Calculated properties

sodium actinium tungsten oxide (NaAc2WO6) (R-3, #148) / r²SCAN+U / formation energy: -3.02 eV/atom
copper platinum bromide (Cu2PtBr5) (P1, #1) / r²SCAN+rVV10 / formation energy: -0.31 eV/atom
sodium uranium tin sulfide (Na2USn2S6) (C2/m, #12) / r²SCAN+rVV10 / formation energy: -1.07 eV/atom
Ta6CrC3S6 (C2/m, #12) / DFT (r2SCAN) / formation energy: -1.04 eV/atom
calcium vanadium fluoride (CaV2F12) (P-1, #2) / r²SCAN+rVV10 / formation energy: -3.24 eV/atom
Cs2SrCu2Cl6 (C2/m) / r²SCAN+rVV10 / formation energy: -1.86 eV/atom
Y3PdSi3 (Imm2) / DFT (r2SCAN) / formation energy: -0.90 eV/atom
VPd6Ag5 (Cmmm) / DFT (r2SCAN) / formation energy: -0.10 eV/atom
SrCa2Ag2Al7 (R-3m) / DFT (r2SCAN) / formation energy: -0.34 eV/atom
copper tin fluoride (Cu3SnF8) (C222, #21) / r²SCAN+U / formation energy: -1.94 eV/atom
Pd14InTe (P4/mmm) / DFT (r2SCAN) / formation energy: -0.19 eV/atom
Ta2Nb3Ru2 (C2/m) / DFT (r2SCAN) / formation energy: -0.28 eV/atom
lithium yttrium uranium sulfide (Li4Y3US8) (R-3m, #166) / DFT (r2SCAN) / formation energy: -2.02 eV/atom
barium cerium zirconium oxide (Ba4CeZr3O12) (Im-3m, #229) / DFT (r2SCAN) / formation energy: -3.53 eV/atom
calcium cobalt phosphide (CaCo3P2) (C2/m, #12) / DFT (r2SCAN) / formation energy: -0.65 eV/atom
Pb2Mn3H2P4O16 (P2_1/c, #14) / r²SCAN+U / formation energy: -2.21 eV/atom